Calculated properties

Q: What does DFT (r2SCAN) give for MgIrSn (space group F$\bar{4}$3m) (metal: Mg)?
A: The reduction limit against Mg is 0.29 V, the capacity for Mg of the first step of reduction is 160 mAh/g, the oxidation limit against Mg is 0.29 V and the capacity for Mg of the first step of oxidation is 96 mAh/g.